Formula & Space group & Case & Theory & Calculated maximum gap around the Fermi energy [eV] & Calculated energy of the lowest unoccupied state relative to the highest occupied state [eV] \\
\hline
ScInN2 & P4/nmm & neutral Sc vacancy, 32-atom cell & mBJ & 0.880 & 0.000 \\